Task: estimate the DFT-HSE06 result for the S(O) defect (site 8 of 8) in MgZn3W4O16 in P2, monoclinic (1 in every 32 substituted).
Answer: calculated widest gap near the Fermi level 3.157 eV and calculated gap between filled and empty levels 3.157 eV

Task: estimate the DFT-HSE06 result for the O(F) defect in SrCrF4 in I4/mcm, tetragonal (1 in every 16 substituted).
Answer: calculated widest gap near the Fermi level 3.090 eV, calculated gap between filled and empty levels 3.090 eV, net spin moment of the cell 15 μB and largest spin moment on one atom 3.276 μB

Q: What does DFT-HSE06 give for the Mg(Zn) defect (site 3 of 4) in CdZnTe2 in P1, triclinic (1 in every 8 substituted)?
A: The calculated widest gap near the Fermi level is 1.845 eV and the calculated gap between filled and empty levels is 1.845 eV.

Task: estimate the DFT-HSE06 result for Hg2Zn3Se5 in Cm, monoclinic.
Answer: calculated widest gap near the Fermi level 1.099 eV and calculated gap between filled and empty levels 1.099 eV